{"compound": "GaO8Pt3", "space_group": "R-3m, No. 166", "system": "mercury incorporated on the gallium sublattice (Hg_{Ga}), substituted fraction x = 1/4", "method": "BEEF-vdW", "mean density of states in a window of roughly ±0.4 eV centred on EF [states/eV per atom]": 0.576}
{"compound": "magnesium sesquicarbide", "space_group": "P21/c, No. 14", "system": "fluorine incorporated on the carbon sublattice (F_{C}) (2-fold site), substituted fraction x = 1/18", "method": "HSE06", "theoretical largest gap near EF [eV]": 1.105, "theoretical highest occupied to lowest unoccupied eigenvalue gap [eV]": 1.105, "total spin magnetic moment of the cell [Bohr magnetons]": 1, "maximum site-projected spin moment [Bohr magnetons]": 0.259}
{"compound": "GaIn5Sb6", "space_group": "C2, No. 5", "method": "PBEsol", "formation energy [eV per atom]": -0.1}
{"compound": "(110)-oriented Ni2RuY3 surface", "space_group": "P4/mmm, No. 123", "system": "9.4-Å-thick slab", "method": "SOGGA", "remark": "doubtful: it includes the strain energy of another functional's geometry", "surface energy per unit area [J/m²]": 1.5}
{"compound": "GaHfMgRh", "space_group": "F-43m, No. 216", "method": "rSCAN", "mean density of states in a window of roughly ±0.4 eV centred on EF [states/eV per atom]": 0.423}
{"compound": "aluminum selenide", "space_group": "Cmc21, No. 36", "method": "HSE06+D3(BJ)", "direction-averaged hole mass mh (harmonic mean) [m0]": 0.632, "shear modulus (VRH average) [GPa]": 24.88, "E_VRH [GPa]": 63.23, "Hill-averaged Poisson ratio": 0.271}
{"compound": "LaFeSi3", "space_group": "I4mm", "system": "(100) surface, 4.1 Å film", "method": "HSE06", "net magnetization [Bohr magnetons per atom]": 0.6}
{"compound": "Mg2Pd3Sn3", "space_group": "P63/mcm, No. 193", "system": "cadmium incorporated on the magnesium sublattice (Cd_{Mg}), substituted fraction x = 1/8", "method": "rMS-RPBEl", "remark": "doubtful: it includes the strain energy of another functional's geometry", "substitution energy E_sub [eV]": 0.6}
{"compound": "cubic titanium disulfide", "space_group": "Fd-3m, No. 227", "system": "calcium incorporated on the titanium sublattice (Ca_{Ti}), substituted fraction x = 1/16", "method": "PET-OMat-S+D3(BJ) (machine-learned potential)", "substitution energy E_sub [eV]": 1.4}
{"compound": "F6PbRb2Sn", "space_group": "R3, No. 146", "system": "chlorine incorporated on the fluorine sublattice (Cl_{F}) (next to 1 Sn), substituted fraction x = 1/24", "method": "SevenNet-l3i5+D3(BJ) (machine-learned potential)", "substitution energy E_sub [eV]": 1.7}
{"compound": "(010)-oriented AlGa3InSb5 surface", "space_group": "Cm, No. 8", "system": "4.4-Å-thick slab", "method": "HISS+SOC", "electron affinity (EA) [eV]": 3.7}
{"compound": "(100)-oriented Al2GaV5 surface", "space_group": "I4/mmm, No. 139", "system": "9.1-Å-thick slab", "method": "r2SCAN", "average distance from each atom to its closest neighbor [angstrom]": 2.557, "geometric slab thickness excluding atomic radii [angstrom]": 7.651, "smallest interatomic separation [angstrom]": 2.476}